Calculated properties

When the elementary step CHCHCHCHCH* + O* → CHCHCHCHC* + OH* on Rh(111) is calculated with RPBE//rev-vdW-DF2 (remark: not checked against measurements), the reaction energy with each species adsorbed separately is 0.07 eV.
We ran rev-vdW-DF2 on r2SCAN+rVV10 geometries on the reaction Ge-O + H2 → Ge-H + H-O of one molecule with one Ge-O bond in GeO2 in non-crystalline form (attack at the Ge of one GeO4 unit, 1.75 Å bond taken as typical, leaving O shared by 2 Ge with a bridging angle of 132°) (remark: barely checked against measurements; a learned potential made the glass; probably about 0.2 eV too low, to judge by coupled cluster on molecules; reducing the cations instead may be far more favourable) and found that its transition-state energy relative to the gas-phase molecule and pristine glass is 1.92 eV and its ETS − E(lowest state of the molecule beside the bond) is 2.01 eV.